## baddeleyite (zirconia), Si at the Zr position paired with a native O interstitial, charge +1, spin 1/2, about C1 symmetry, nucleus: Zr with 7 O at 2.06 to 2.25 Å, 3.01 Å from the atom with the most spin
DD-PBE0 on HSE06 geometries results
Voronoi spin population of the atom: 0.002 electrons